Computed values

With ωB97M-V//ωB97X-D3(BJ), we obtain for the gas-phase abstraction MoCp2Cl2 + CH3 → MoCp2Cl + CH3Cl an Eckart tunnelling factor κ at 100 °C for the highest TS of 1.2, an Eckart tunnelling factor κ at 200 °C for the highest TS of 1.1, an Eckart tunnelling factor κ at 300 °C for the highest TS of 1.1 and an Eckart tunnelling factor κ at 400 °C for the highest TS of 1.1.

With r²SCAN, we obtain for an O atom (bonded to 4 In; 2.66 Å from the defect) at an O vacancy (charge 0; the missing O was bonded to 4 In; nearest metals In at 1.8 Å, In at 1.9 Å, In at 2.2 Å, In at 2.9 Å and In at 3.5 Å) in amorphous In2O3 (remark: not checked against measurements; a learned potential made the glass; it may ionize in a larger cell; with the core hole its sign may differ) an O 1s binding energy shift without final-state effects, relative to the O average in the defect-free film of 0.41 eV and an O 1s binding energy shift without final-state effects, relative to the same atom in the absence of the defect of 0.14 eV.

Calculations on a B atom occupying a Se lattice site (B_Se) in ordered ZnSe0.25S0.75 (P-43m) (an ordered alloy) with G₀W₀@r²SCAN + r²SCAN relaxation energies (remark: a charge may not be stable; an unsure finite-size correction; the host's gap may be too narrow; not converged with the cell's size; not checked against measurements) yield a trap level Et − Ev (5+/3+) of 0.07 eV.

Calculations on ruthenium atoms randomly occupying aluminum lattice sites in Al3Ru2 (I4/mmm) (12.0 per 100 lattice sites, or 20% of the Al sites, begun with parallel moments) with PBEsol (remark: a cell changed shape, which a film might not allow) yield a shortest Al–Al distance of 2.59 Å, a smallest separation between any aluminum atom and its nearest ruthenium neighbour of 2.44 Å and a shortest Ru–Ru distance of 2.40 Å.